Simulation summary

Hf<sub>3</sub>TaNb<sub>2</sub>Au<sub>2</sub> [I4mm, no. 107] by LDA (remark: doubtful: it includes the strain energy of another functional's geometry) → E<sub>form</sub> -0.24 eV/atom
Cd3Zn2Se2Te3 [Imm2], +2% biaxial strain in the (010) plane by GGA-PBEsol → lowest zone-centre optic mode frequency (negative when imaginary) 29.63 cm^-1
Co<sub>7</sub>Al [Fm-3m, no. 225], under uniaxial strain of +1.5% in the [001] direction by r²SCAN → magnetic moment 1.46 μB/atom
In<sub>5</sub>NP<sub>3</sub>As [Imm2, no. 44], under uniaxial strain of -2% in the [100] direction by GFN1-xTB (tight binding) → mean atomic volume 24.5 Å³/atom
lanthanum silver oxysulfide [Cmme, no. 67], with the lattice vectors of LaAuOS by TPSS → computed bandgap energy 1.68 eV
Rb2H2Te [C2/c], +1.6% biaxial strain in the (100) plane by HSE06 → computed minimum direct band gap 3.933 eV
MgScSe<sub>2</sub> [P4/mmm, no. 123] by GGA-PBEsol → D(E) averaged from about 0.2 eV below to about 0.2 eV above E<sub>F</sub> 0.401 states/eV per atom, ⟨v<sub>F</sub>⟩ 5.978 10⁵ m/s, G<sub>VRH</sub> 40.71 GPa, aggregate Young's modulus Y (VRH) 103.2 GPa, single-crystal elastic constant C11 134.5 GPa, single-crystal elastic constant C12 61.46 GPa
In3Ga2AsSb4 [R3m] by r²SCAN → E<sub>form</sub> -0.24 eV/atom
molybdenum diarsenide [C2/m, no. 12], starting from the C2/m structure by LAK → computed bandgap energy 0.00 eV [experiment: band gap = 0 eV (a metal, no gap)]
Si<sub>4</sub>GeSn<sub>3</sub> [P2, no. 3], [001] axis strained by +2.4%, remaining dimensions unchanged by PET-MAD-S 1.6 (machine-learned potential) (remark: without LO-TO splitting) → highest Γ-point phonon frequency 409 cm^-1
Ti<sub>2</sub>TaIn [P4/mmm, no. 123] by r²SCAN → mean atomic volume 18.3 Å³/atom
BaCa<sub>2</sub>Al [P4/mmm, no. 123] by MACE-MPA-0 (machine-learned potential) → G<sub>VRH</sub> 12.49 GPa, aggregate Young's modulus Y (VRH) 30.69 GPa, single-crystal elastic constant C11 35.79 GPa, single-crystal elastic constant C12 7.00 GPa, single-crystal elastic constant C13 13.76 GPa, single-crystal elastic constant C33 28.99 GPa